HSE06 on r2SCAN+rVV10 geometries predicts that a slab model of the tetragonal ZrO2 (101) surface (P42/nmc, free-standing, 3 cation layers) (indexed with a = 3.6 Å, b = 3.6 Å, c = 5.2 Å, slab cell relaxed in plane, per-area values normalized to the as-cut area, no adsorbates) (remark: not checked against measurements; the film left that phase as it relaxed, and what it became depends on the search) has an excess energy per surface area (mean of both faces, relative to the crystal) of 0.894 J/m², an energy relative to the bulk monoclinic (P21/c) phase of 518.0 meV per cation and a magnitude of the difference between its faces' vacuum levels of 0.00 eV.
LDA on r2SCAN+rVV10 geometries predicts that a free-standing (011) film of 8 cation layers cut from polar orthorhombic (Pca21) HfO2 (polar axis c, 1×2 cell, with 1 × (OH⁻ added on the positive face and H⁺ added on the negative face) per 74 Å² cell) (remark: not checked against measurements; includes the effect of the field from its faces' net charge) has an excess energy per surface area (mean of both faces, relative to the crystal and free H2O at 0 K) of 1.623 J/m² and an energy relative to the bulk monoclinic (P21/c) phase and free H2O at 0 K of 518.7 meV per cation.